| formula | method | d_TS(ad–Te), shortest, lowest-barrier hop [Å] | height above the topmost atom of the clean surface at the saddle point of the lowest-barrier hop [Å] | Bader charge in the transition state (TS) of the easiest hop [e] | abs(m_s) of the adatom from Hirshfeld partitioning, saddle point of the lowest-barrier hop [μ_B] |
|---|---|---|---|---|---|
| single V adatom on one-layer MoTe2 | r2SCAN+rVV10 | 2.71 | 2.02 | 0.54 | 3.90 |